{"formula": "rhombohedral AlBSb2", "sg": "R3m", "case": "Ga_Al center, 1 out of 7", "xc": "DFT (PBEsol)", "substitution energy E_sub [eV]": -0.1}
{"formula": "rhombohedral SrAg2Ga", "sg": "R-3m", "xc": "MS2", "remark": "doubtful", "DOS within ~0.4 eV of EF [states/eV per atom]": 0.451}
{"formula": "tetragonal SrTiO3", "case": "(100)-oriented surface, d_slab = 11.1 Å", "xc": "MACE-MPA-0+D3(BJ) (machine-learned potential)", "surface energy per unit area [J/m^2]": 1.3}
{"formula": "CoCl2", "case": "Li_Co center in a sheet, x_Li = 14.3%", "xc": "PBE+rVV10L+U", "cell spin magnetic moment [μ_B]": 17, "maximum spin magnetic moment on a single atom [μ_B]": 2.584}
{"formula": "Al2SbAs", "sg": "P-4m2", "xc": "DFT-LDA", "frequency of the highest optical mode at Γ in the computed cell [cm-1]": 377.7, "alloy formation enthalpy from the F-43m parent compounds AlAs and AlSb [meV per atom]": 33.71}
{"formula": "2H-SiC", "case": "(10-10)-oriented surface, 13.3 Å film with H-terminated surfaces", "xc": "r2SCAN meta-GGA", "ionisation energy [eV]": 5.1}
{"formula": "TiWSi4", "sg": "F222", "xc": "DFT (PBEsol)", "V/N [Å3/atom]": 14}
{"formula": "CdTeMoO6", "sg": "P-421m", "case": "sheet, 1 layer", "xc": "r²SCAN+D3(BJ)", "CBM depth below vacuum [eV]": 4.7}
{"formula": "La2PdCuSb4", "sg": "P-4m2", "case": "neutral Sb-on-Cu antisite, 32-atom cell, from the pure elements", "xc": "DFT (PBEsol)", "ΔEf [eV]": 0.8}
{"formula": "Zn6S2Se3Te", "sg": "Pm", "xc": "r2SCAN meta-GGA", "V/N [Å3/atom]": 23}
{"formula": "Ag2S", "sg": "Cmcm", "xc": "DFT (PBE)", "remark": "doubtful: it includes the strain energy of another functional's geometry", "formation energy from the elements [eV/atom]": 0.0, "experimental value": "Ag2S (alpha orthorhombic, P21/c): formation enthalpy = -32.59 kJ/mol"}
{"formula": "sederholmite (NiSe)", "xc": "DFT (PBEsol)", "formation energy from the elements [eV/atom]": -0.3, "experimental value": "NiSe (phase not stated): formation enthalpy = -14.1 kcal/mol (298 K)"}
{"formula": "tetragonal Al4Sb2AsP", "sg": "P-42m", "xc": "DFT (PBE)", "remark": "doubtful", "static relative permittivity": 13}
{"formula": "cubic FeIr3", "sg": "Pm-3m", "case": "(111)-oriented surface, d_slab = 8.7 Å", "xc": "revPBE", "remark": "doubtful", "DOS within ~0.2 eV of EF [states/eV per atom]": 1.294}
{"formula": "CoNi2Si6", "sg": "C2/m", "case": "neutral Co vacancy, 36-atom cell", "xc": "r2SCAN meta-GGA", "average outward breathing displacement of the defect's nearest neighbours [Å]": -0.076, "max. displacement of host atoms [Å]": 0.081}
{"formula": "trigonal Ni3Fe4Pd2Co3", "sg": "P321", "xc": "PET-OMat-S (machine-learned potential)", "Voigt–Reuss–Hill shear modulus [GPa]": 93.26, "VRH-averaged elastic modulus E [GPa]": 237.4, "frequency of the highest optical mode at Γ in the computed cell [cm-1]": 292.0, "alloy formation enthalpy from the P-6m2 parent compounds NiFe2Co and NiPd2Co [meV per atom]": -24.98}